Cl on O's site next to Ga on Al's site in alpha-Al2O3 (space group R-3c) (charge +2, spin 1/2, about C1 symmetry, nucleus: O with 4 Al at 1.90 to 2.10 Å, 2.34 Å from the atom with the most spin) was studied in PBEsol on HSE06 geometries, where its ¹⁷O Fermi contact term equals -23.8 MHz, its ¹⁷O anisotropic hfi parameter (A∥ − a)/2 equals -47.2 MHz, its ¹⁷O NQCC equals -3.16 MHz and its Voronoi spin population of the atom equals 0.294 electrons.

Within HSE, a pair made of substitutional C on the Si site and K at an interstitial site in alpha-quartz SiO$_{2}$ (charge 0, spin 1/2, about C1 symmetry, nucleus: O with 1 C at 1.37 Å, 1 Si at 1.64 Å and 1 K at 2.48 Å, 1.37 Å from the atom with the most spin) is found to have a ¹⁷O Fermi contact term of -12.5 MHz, a ¹⁷O anisotropic hfi parameter (A∥ − a)/2 of -16.3 MHz, a ¹⁷O NQCC of -9.22 MHz, an asymmetry parameter of the electric-field-gradient (EFG) tensor of 0.39, a Voronoi spin population of the atom of 0.085 electrons and a s-orbital spin population in the atom's PAW sphere of 0.002 electrons.

Within DD-PBE0 on HSE06 geometries, a pair made of substitutional Al on the Ga site and substitutional Li on the Ga site in monoclinic Ga$_{2}$O$_{3}$ (charge +1, spin 3/2, on the Ga site with 4 O at a mean 1.84 Å and the Ga site with 6 O at a mean 2.00 Å, about C1 symmetry, nucleus: O with 3 Ga at 1.85 to 2.00 Å, 4.98 Å from the atom with the most spin) (remark: the ground state is unsure) is found to have a ¹⁷O Fermi contact term of -12.2 MHz, a ¹⁷O anisotropic hfi parameter (A∥ − a)/2 of -7.95 MHz, a ¹⁷O NQCC of 3.29 MHz and a Voronoi spin population of the atom of 0.134 electrons.

B on Si's site next to B on Si's site in HfSiO4 (space group I41/amd) (charge -1, spin 1/2, about C1 symmetry, nucleus: O with 1 B at 1.44 Å and 2 Hf at 2.13 to 2.21 Å, 2.48 Å from the atom with the most spin) was studied in DD-PBE0 on HSE06 geometries (remark: this charge is never the stable one), where its ¹⁷O Fermi contact term equals -4.74 MHz, its ¹⁷O anisotropic hfi parameter (A∥ − a)/2 equals -8.10 MHz, its ¹⁷O NQCC equals -3.80 MHz and its Voronoi spin population of the atom equals 0.044 electrons.

Within DD-PBE0 on HSE06 geometries, Y on Hf's site next to Zr on Hf's site in HfO2 (space group Pca21) (charge +1, spin 1, about C1 symmetry, nucleus: O with 3 Hf at 2.13 to 2.27 Å and 1 O at 2.34 Å, with the most spin) (remark: the electron may be partly the host's own) is found to have a ¹⁷O Fermi contact term of -25.2 MHz, a ¹⁷O anisotropic hfi parameter (A∥ − a)/2 of -44.5 MHz, a ¹⁷O NQCC of -8.63 MHz and a Voronoi spin population of the atom of 0.570 electrons.

Within PBEsol on HSE06 geometries, substitutional Tc on the Ti site in rutile TiO$_{2}$ (charge +1, spin 1, about C2 symmetry, nucleus: O with 1 Tc at 1.90 Å and 2 Ti at 2.03 to 2.07 Å, 1.9 Å from the atom with the most spin, mean of 2 alike) is found to have a ¹⁷O Fermi contact term of 1.12 MHz, a ¹⁷O anisotropic hfi parameter (A∥ − a)/2 of -5.84 MHz, a ¹⁷O NQCC of -1.38 MHz and a Voronoi spin population of the atom of 0.055 electrons.

Within r2SCAN on HSE06 geometries, Mn on Ti's site in tetragonal SrTiO3 (space group I4/mcm) (charge 0, spin 3/2, about C1 symmetry, nucleus: O with 1 Ti at 1.92 Å, 1 Mn at 1.95 Å and 2 Sr at 2.66 to 2.69 Å, 1.95 Å from the atom with the most spin) (remark: some of the distortion may be the host's own; its structure isn't quite that of the measured centre; in a test radical the isotropic part was over 25% off the all-electron value) is found to have a ¹⁷O Fermi contact term of -0.79 MHz and a ¹⁷O anisotropic hfi parameter (A∥ − a)/2 of 1.63 MHz.

Al on Sn's site next to Al on Sn's site in rutile SnO2 (space group P42/mnm) (charge 0, spin 1, about C1 symmetry, nucleus: O with 2 Al at 2.12 to 2.17 Å and 1 Sn at 2.21 Å, with the most spin) was studied in PBEsol on HSE06 geometries (remark: not a gapped ground state in this method), where its ¹⁷O Fermi contact term equals -13.4 MHz, its ¹⁷O anisotropic hfi parameter (A∥ − a)/2 equals -49.9 MHz, its ¹⁷O NQCC equals -8.61 MHz and its Voronoi spin population of the atom equals 0.694 electrons.

Within HSE, a pair made of substitutional C on the O site and substitutional Ta on the Zr site in baddeleyite (ZrO$_{2}$) (charge 0, spin 1/2, on the O site with 4 Zr at a mean 2.21 Å, about C1 symmetry, nucleus: O with 4 Zr at 2.15 to 2.27 Å, 2.76 Å from the atom with the most spin) (remark: this charge is never the stable one) is found to have a ¹⁷O Fermi contact term of -4.71 MHz, a ¹⁷O anisotropic hfi parameter (A∥ − a)/2 of -3.25 MHz, a ¹⁷O NQCC of -0.73 MHz, an asymmetry parameter of the electric-field-gradient (EFG) tensor of 0.44, a Voronoi spin population of the atom of 0.019 electrons and a s-orbital spin population in the atom's PAW sphere of 0.001 electrons.

Within DD-PBE0 on HSE06 geometries, Hg on Ge's site in rutile GeO2 (space group P42/mnm) (charge 0, spin 1, about D2h symmetry, nucleus: O with 2 Ge at 1.84 Å and 1 Hg at 2.06 Å, 2.06 Å from the atom with the most spin, mean of 2 alike) is found to have a ¹⁷O Fermi contact term of -47.3 MHz, a ¹⁷O anisotropic hfi parameter (A∥ − a)/2 of -16.7 MHz, a ¹⁷O NQCC of 9.21 MHz and a Voronoi spin population of the atom of 0.186 electrons.

Substitutional Co on the Y site in bixbyite Y$_{2}$O$_{3}$ (charge +2, spin 3, on the Y site with 6 O at a mean 2.28 Å, about C1 symmetry, nucleus: O with 1 Co at 1.84 Å and 3 Y at 2.45 to 2.64 Å, 1.84 Å from the atom with the most spin) was studied in HSE (remark: a lower, rearranged state exists), where its ¹⁷O Fermi contact term equals -14.1 MHz, its ¹⁷O anisotropic hfi parameter (A∥ − a)/2 equals 2.45 MHz, its ¹⁷O NQCC equals -2.88 MHz, its asymmetry parameter of the electric-field-gradient (EFG) tensor equals 0.68, its Voronoi spin population of the atom equals 0.496 electrons and its s-orbital spin population in the atom's PAW sphere equals 0.013 electrons.

Within r2SCAN on HSE06 geometries, substitutional Pt on the Mg site in rocksalt MgO (charge -1, spin 1/2, about D4h symmetry, nucleus: O with 5 Mg at 1.89 to 2.08 Å, 2.45 Å from the atom with the most spin, mean of 2 alike) (remark: in a test radical the isotropic part was over 25% off the all-electron value) is found to have a ¹⁷O Fermi contact term of 22.1 MHz and a ¹⁷O anisotropic hfi parameter (A∥ − a)/2 of 1.91 MHz.

A pair made of substitutional Ag on the Zn site and a vacant Zn site in wurtzite ZnO (space group P6$_{3}$mc) (charge +1, spin 1, about C1 symmetry, nucleus: O with 3 Zn at 2.01 Å, with the most spin) was studied in DD-PBE0 on HSE06 geometries (remark: the ground state is unsure), where its ¹⁷O Fermi contact term equals -25.9 MHz, its ¹⁷O anisotropic hfi parameter (A∥ − a)/2 equals -62.6 MHz, its ¹⁷O NQCC equals -13.2 MHz and its Voronoi spin population of the atom equals 0.855 electrons.

A pair made of substitutional Si on the Hf site and H at an interstitial site in HfZrO$_{4}$ (space group Pc) (polar orthorhombic phase, Hf and Zr in alternate (001) planes, charge 0, spin 1/2, about C1 symmetry, nucleus: O with 1 Si at 1.64 Å, 1 Hf at 2.21 Å and 1 Zr at 2.22 Å, 1.64 Å from the atom with the most spin) was studied in HSE (remark: this charge is never the stable one), where its ¹⁷O Fermi contact term equals -57.2 MHz, its ¹⁷O anisotropic hfi parameter (A∥ − a)/2 equals -12.4 MHz, its Voronoi spin population of the atom equals 0.072 electrons, its s-orbital spin population in the atom's PAW sphere equals 0.007 electrons and its p-orbital spin population in the atom's PAW sphere equals 0.056 electrons.

Within DD-PBE0 on HSE06 geometries, Mg on In's site next to N on O's site in bixbyite In2O3 (space group Ia-3) (charge +1, spin 1/2, on the In site with 6 O at a mean 2.19 Å, about C1 symmetry, nucleus: O with 1 N at 1.37 Å and 1 Mg at 2.12 Å, 1.37 Å from the atom with the most spin) is found to have a ¹⁷O Fermi contact term of -24.0 MHz, a ¹⁷O anisotropic hfi parameter (A∥ − a)/2 of -42.0 MHz, a ¹⁷O NQCC of -11.3 MHz and a Voronoi spin population of the atom of 0.234 electrons.